## ordered Sn₀.₅Ge₀.₅Se (space group #47)
hybrid DFT (HSE06) results
remark: doubtful: it includes the strain energy of another functional's geometry
energy relative to the C2/m ordering: 6.272 meV/atom

## Cu₃AsSeS₃ (space group #39)
DFT (r2SCAN) results
ρ_calc: 4.844 g cm⁻³
avg. NN distance r_NN: 2.278 Å
unit-cell parameter a: 7.578 Å
length of lattice vector b: 7.503 Å
length of lattice vector c: 10.63 Å

## NbTiLaO₆ (space group #163)
DFT (r2SCAN) results
remark: doubtful
average electron effective mass: 3.18 m₀

## Sn₂TiO₆ (space group #162), ordered P-31m structure with 33% unlike-atom pairs
vdW-DF-cx results
remark: doubtful: it includes the strain energy of another functional's geometry
energy relative to the P-31m ordering with 67% unlike pairs: -56.32 meV/atom

## Ti₃ScSi₂ (space group #42)
PET-OMat-S (machine-learned potential) results
average volume per atom: 16.6 Å³ per atom

## AlFe₄Hf (space group #216), up-up-down-down spin configuration
DFT (r2SCAN) results
magnetization M: 0.00 μ_B/atom

## WTa₃B₃ (space group #160), +1.5% strain applied along the [0001] axis
DFT-PBEsol results
average volume per atom: 12.8 Å³ per atom

## C₂H₁₂Ga₂N₂ (space group #14), under 0.5 GPa
r2SCAN+D3(BJ) results
average electron effective mass: 1.11 m₀

## xenon dibromide (space group #139)
rVV10 results
remark: without LO-TO splitting
maximum zone-center phonon frequency (no LO-TO splitting): 261 1/cm

## C₆H₁₂CuN₂O₈ (space group #2)
vdW-DF-cx results
maximum site-projected spin moment: 0.565 Bohr magnetons

## TaSe2 (space group R3m), at 6 GPa
LDA (VWN) results
N(E) within ~0.2 eV of E_F: 0.777 states/eV per atom
⟨v_F⟩: 2.961 10⁵ m/s

## C₂₄H₁₅F₆O₈BiS₈ (space group #2)
DFT (LDA) results
harmonic mean of the directional hole effective masses: 1.727 m₀

## Hf₃Ba₄O₁₀ (space group #139)
MACE-MPA-0 (machine-learned potential) results
average volume per atom: 15.8 Å³ per atom

## InSr (space group #166), CuPt-type starting geometry
PET-OMAD-S (machine-learned potential) results
average volume per atom: 34.5 Å³ per atom

## magnesium hafnate (space group #99)
PBE0 results
computed minimum direct band gap: 4.545 eV

## HgPtBa₂N (space group #123)
HISS results
average volume per atom: 26.5 Å³ per atom